| compound | method | remark | result |
|---|---|---|---|
| bilayer with MgI₂ on top of WTe₂ | HSE06 with r2SCAN's spin-orbit shift | - | calculated bandgap of WTe₂ 1.14 eV; calculated bandgap of MgI₂ 4.25 eV |
| AgGaS₂ (101) with a Ni₃Si (110) overlayer | r2SCAN+rVV10 | - | minimum distance across the interface d_min 2.15 Å; interfacial dipole -0.862 eV |
| cubic GaN (100) with a HfN (100) overlayer | r2SCAN+rVV10 | this method failed a lab check: work of separation | separation work 4.22 J/m² |
| Amm2 La4O4Se3(100) on R-3m SmSI(0001) | r2SCAN+rVV10 | - | separation work 0.193 J/m²; minimum distance across the interface d_min 3.41 Å; interfacial dipole 0.0626 eV |
| Mg (0001) with a PtGe (011) overlayer | r2SCAN+rVV10 | - | separation work 1.73 J/m²; minimum distance across the interface d_min 2.58 Å; junction contact potential 1.00 eV |
| bilayer with HfSSe on top of WS₂ | r2SCAN+rVV10 with HSE06 band edges | this method failed a lab check: barrier for holes | valence band offset Ev(WS₂) − Ev(HfSSe) 0.340 eV |
| interface of In₀.₀₆₂₅Ga₀.₉₃₇₅As₀.₆₈₇₅Sb₀.₃₁₂₅ with AlAsSb (25% Sb) (substrate: AlAs₀.₅₆₂₅Sb₀.₄₃₇₅(110)) | HSE06+SOC | - | conduction band offset Ec(AlAs₀.₇₅Sb₀.₂₅) − Ec(In₀.₀₆₂₅Ga₀.₉₃₇₅As₀.₆₈₇₅Sb₀.₃₁₂₅) 0.529 eV; valence band offset Ev(In₀.₀₆₂₅Ga₀.₉₃₇₅As₀.₆₈₇₅Sb₀.₃₁₂₅) − Ev(AlAs₀.₇₅Sb₀.₂₅) 0.510 eV; calculated bandgap of In₀.₀₆₂₅Ga₀.₉₃₇₅As₀.₆₈₇₅Sb₀.₃₁₂₅ 0.561 eV; calculated bandgap of AlAs₀.₇₅Sb₀.₂₅ 1.60 eV |
| bilayer with PtSeTe on top of MoSTe | r2SCAN+rVV10 with HSE06 band edges | this method failed a lab check: barrier for holes | valence band offset Ev(MoSTe) − Ev(PtSeTe) -0.0117 eV |